r²SCAN predicts that Tl₂KGaF₆ (space group Fm3̄m, #225) has an atomic volume of 16.9 Å^3/atom.
PET-OMAD-S (machine-learned potential) gives Mg₃Hg₃Se₅Te (space group P3m1, #156) a Hill shear modulus of 11.83 GPa, an E_VRH of 32.62 GPa, a second-order elastic constant C11 of 66.34 GPa, a second-order elastic constant C12 of 38.87 GPa, a second-order elastic constant C13 of 31.32 GPa and a second-order elastic constant C33 of 68.21 GPa.
HSE06 gives BaSrSb₂As₂ (space group Pm, #6) (remark: doubtful) an electronic density of states near the Fermi level (within about 0.2 eV) of 0.298 states/eV per atom.
HSE06 predicts that Na₂CaHfTe₄ (space group P2/m, #10) ((001) in-plane biaxial strain of -0.8%) has a calculated minimum vertical band gap of 0.824 eV, an energy difference ΔE with respect to the unstrained lattice of 0.850 meV per atom and a mean biaxial stress (tension positive) of -0.562 GPa.